Simulation summary

Calculations on Li2MgHfSe4 (space group P2/m) with DFT-PBEsol (remark: without LO-TO splitting) yield a top zone-centre optical mode of 303 cm^-1.
With rVV10, we obtain for ZrVS3Te (space group P3m1) (remark: without LO-TO splitting) a top zone-centre optical mode of 338 cm^-1.
Calculations on tetragonal Sn8PbSi (space group No. 82) with hybrid DFT (HSE06) (remark: without LO-TO splitting) yield a top zone-centre optical mode of 320 cm^-1.
Calculations on orthorhombic Nb5Ni (space group No. 65) (+1% (001) biaxial strain) with DFT (r2SCAN) (remark: without LO-TO splitting) yield a top zone-centre optical mode of 247 cm^-1.
Calculations on In5N3P2 (space group R3m) with DFT-PBEsol (remark: without LO-TO splitting) yield a top zone-centre optical mode of 534 cm^-1.
With hybrid DFT (HSE06), we obtain for tetragonal Cu2NiCo (space group No. 123) (remark: without LO-TO splitting) a top zone-centre optical mode of 264 cm^-1.
Calculations on monoclinic ordered MgSiP1.5Sb0.5 (space group No. 5) (lattice fixed to that of Mg2Si2P3As) with DFT (r2SCAN) (remark: without LO-TO splitting) yield a top zone-centre optical mode of 503 cm^-1.
With hybrid DFT (HSE06), we obtain for tetragonal MnPt4 (space group No. 87) (remark: not the ground state; without LO-TO splitting) a top zone-centre optical mode of 207 cm^-1.